We ran PBE on Ta5OsSi2 (I4/mcm) and found that its volume per atom is 16.5 Å^3/atom.
We ran r²SCAN on Cr6ZnSi (Pm-3) and found that its volume per atom is 12.9 Å^3/atom.
When Na2AgI4 (P-1) is calculated with r²SCAN, the volume per atom is 34.9 Å^3/atom.
We ran r²SCAN+rVV10 on Ti3Fe4P8 (P-3m1, no. 164) and found that its volume per atom is 14.7 Å^3/atom.